Simulation summary

DFT-PBEsol predicts that ZrHfO4 (P4/mmm) (remark: doubtful: it includes the strain energy of another functional's geometry) has an energy of formation of -3.51 eV/atom. DFT-PBEsol predicts that GeSi3 (#156) (biaxial ε∥ = +3%, (0001) plane) has a volume of 22.1 Å³/atom. DFT-PBE predicts that alpha-CuInSe2 (uniaxial strain ε = -3% along [001]) has a mean transverse strain of 1.191 %. optB88-vdW predicts that InGaPAs (#6) (biaxial ε∥ = -1.2%, (100) plane) (remark: doubtful: the gap is so narrow that the bands may be crossed or inverted) has a calculated smallest direct gap of 0.078 eV.